DFT results

We ran DFT (r2SCAN) on NiAs-type RhBi [P63/mmc] and found that its energy of formation is -0.18 eV per atom.
When NaYSnF6 [P3] is calculated with DFT (r2SCAN), the energy of formation is -3.42 eV per atom.
When rhombohedral ZrSnN2 [R3m, no. 160] is calculated with r2SCAN, averaged at 300 K, the mean hole mass is 1.16 mₑ.
When rhombohedral LiGa2SbO6 [R3, no. 146] is calculated with hybrid DFT (HSE06), the calculated band gap is 4.27 eV.
When LiHg2In2 [I4/mmm] is calculated with r2SCAN+rVV10, the width of the hyperbolic range of photon energy is 0.00 eV, the chroma C* is 1, the lightness L* is 93, the redness a* is -1, the yellowness b* is -1 and the least plasma energy over polarisations is 5.47 eV.
We ran hybrid DFT (HSE06) on rorisite (calcium fluorochloride) and found that its calculated band gap is 7.26 eV.
When rhombohedral SrIn2Se2 [R-3m, no. 166] is calculated with DD-r2SCANH with spin-orbit coupling, the calculated band gap is 1.15 eV.
We ran DFT (r2SCAN) on orthorhombic NaLa(CO3)2 [Pmc2_1, no. 26] and found that its volume is 12.5 Å³ per atom.
When tetragonal CsInBi [P4/nmm, no. 129] is calculated with r2SCAN+rVV10, the energy of formation is -0.43 eV per atom.
We ran the Bethe-Salpeter equation (on r2SCAN's bands) on monoclinic LiAlAs2O7 [C2, no. 5] (gap: G0W0) and found that its binding energy of the lowest singlet exciton by the Bethe-Salpeter equation is 0.839 eV, its height of the first bright exciton above the lowest singlet is 0.000 meV, its separation of the lowest singlet from the first that isn't dark is 0.000 meV, its total oscillator strength of the first bright exciton is 0.35 per nm³, its best-polarised oscillator strength of the first bright exciton is 1.1 per nm³ and its height of the lowest singlet exciton above the lowest triplet is 391.6 meV.
When BaLa2O4 [Pnma] is calculated with hybrid DFT (HSE06), the calculated band gap is 4.54 eV.
We ran r2SCAN+rVV10 on monoclinic Tl2PbHfSe4 [C2/c, no. 15] and found that its hole mass in the heaviest direction is 0.51 mₑ, its holes' distance to the next band at their edge is 1.04 eV, its electrons' least distance to the next band, among the states near their edge is 0.69 eV, its holes' least distance to the next band, among the states near their edge is 0.81 eV, its distance from the electrons' edge to the other spin's is 0.00 eV and its distance from the holes' edge to the other spin's is 0.00 eV.
We ran DFT (r2SCAN) on rhombohedral WMo2Te6 [R3m, no. 160] and found that its mean electron mass is 0.44 electron masses.
We ran DFT (PBEsol) on CaLa3Sb2 [I4mm] and found that its volume is 31.0 Å³ per atom.
When orthorhombic Rb2Au2Cd [Immm, no. 71] is calculated with DFT (r2SCAN), the energy of formation is -0.27 eV per atom.
We ran PBE, from the optical spectrum on hexagonal YRu2 [P6_3/mmc, no. 194] (wavelength: 250, thickness: 10) and found that its plasma energy of the free electrons is 3.82 eV.
We ran HSE06 with spin-orbit coupling where it matters on AlHSe [P3m1] and found that its mean electron mass is 0.45 electron masses.
When hexagonal CaAu3P2 [P6_3/mmc, no. 194] (wavelength: 633, thickness: 10) is calculated with PBEsol, from the optical spectrum, the plasma energy of the free electrons is 3.86 eV.
We ran r2SCAN+rVV10 on trigonal LiInP2Se6 [P-31c, no. 163] and found that its volume is 24.0 Å³ per atom.
When hexagonal CsLi3Bi2 [P6_3/mmc, no. 194] is calculated with BEEF-vdW, the energy of formation is -0.39 eV per atom.
We ran r2SCAN+rVV10 on cubic Cs2Sn2O3 [Pm-3m, no. 221] and found that its energy of formation is -1.60 eV per atom.
In experiments on PbS (phase not stated), the density is 7500 kg/m³ (cubic). We ran rev-vdW-DF2 on orthorhombic PbS (lead sulfide) [Cmcm, no. 63] and found that its density is 7.61 g/cm³ and its energy above competing phases is 38 meV/atom.
We ran DFT (r2SCAN) on orthorhombic Y(CO3)(OH) [Fdd2, no. 43] and found that its net moment is 0.00 μB per atom.
We ran DFT (r2SCAN) on rhombohedral Ca3CoScO6 [R-3c, no. 167] and found that its density is 4.20 g/cm³, its energy above competing phases is -13 meV/atom and its cohesive energy is 5.89 eV/atom.
We ran DD-RSH-CAM with spin-orbit coupling on monoclinic Zn5Sb2Br4 [C2, no. 5] and found that its calculated band gap is 2.52 eV.
We ran r2SCAN with independent particles and HSE06's gap, where absorption reaches 1 per μm on orthorhombic SbOBr (antimony oxybromide) [Pcca, no. 54] (remark: 0.55 eV above the gap) and found that its photon energy at which absorption reaches 1 per μm is 3.92 eV.
When L10 CuAu [P4/mmm, no. 123] is calculated with DFT (r2SCAN), the calculated band gap is 0.00 eV.
In experiments on Ti4O7 (triclinic, P-1), the density is 4.32 g/cm³ (X-ray density) and the cohesive energy is 6.5843 eV per atom (0 K). When monoclinic Ti4O7 (tetratitanium heptoxide) [C2/m, no. 12] is calculated with r2SCAN+rVV10, the density is 4.23 g/cm³, the energy above competing phases is 12 meV/atom, the cohesive energy is 6.91 eV/atom and the states at Fermi level is 0.21 per eV per atom.
We ran r2SCAN+rVV10 on trigonal LuCuSe2 [P3m1, no. 156] and found that its calculated band gap is 1.37 eV.
When tetragonal LaRhSiH [P4/nmm, no. 129] is calculated with anisotropic Eliashberg theory in PBEsol, the superconducting temperature by anisotropic Eliashberg theory is 0.3 K.
We ran DFT (PBEsol) on NaInSn6 [Fm-3m] and found that its logarithmic mean energy of the phonons that couple is 6.5 meV, its London penetration depth without defects is 41 nm, its coherence length without defects is 68 nm, its spread of the superconducting gap over the Fermi surface is 33 % and its product of λ and the phonons' mean square energy is 83 meV².
When trigonal InTiO3 [P-31m, no. 162] is calculated with DFT (r2SCAN), the density is 4.49 g/cm³, the energy above competing phases is 19 meV/atom and the cohesive energy is 5.72 eV/atom.